DFT results

compound	system	functional	remark	result
hydroxylated α-cristobalite SiO<sub>2</sub>(101) (4.9 OH/nm², single silanols)	etch step (*O)3Hf(OH) + HF(g) → (*O)3HfF + H2O(g) (HF replacing OH; Hf in place of the reacting Si atom), 1.63 nm² cell	r2SCAN+rVV10	-	calculated gap of the thin slab with its surface states (before the step) 6.59 eV; calculated gap of the thin slab with its surface states (after the step, with any gaseous product gone) 6.64 eV
β-Si3N4(0001) with 6.0 NH2 and 6.0 NH per nm²	etch step (*N)2(*NH)Ti(NH2) + HCl(g) → (*N)2(*NH)TiCl + NH3(g) (HCl replacing NH2; Ti in place of the reacting Si atom), 1.50 nm² cell	HSE06-D3(BJ)//r2SCAN+rVV10	the saddle covers only a later part of the step	calculated gap of the thin slab with its surface states (at the transition state) 3.60 eV
bare Si(100), with buckled dimers (p(2×2))	etch step Br2(g) → 2 Br (each on 1 Si) (Br2 breaking its Br-Br bond), 1.18 nm² cell	HSE06-D3(BJ)//r2SCAN+rVV10	its k-points omit Γ, so the gap may be too wide	calculated gap of the thin slab with its surface states (before the step) 0.80 eV; highest occupied level of the slab (before the step, relative to vacuum) -5.50 eV; lowest unoccupied level of the slab (before the step, relative to vacuum) -4.70 eV; calculated gap of the thin slab with its surface states (with the products adsorbed) 0.96 eV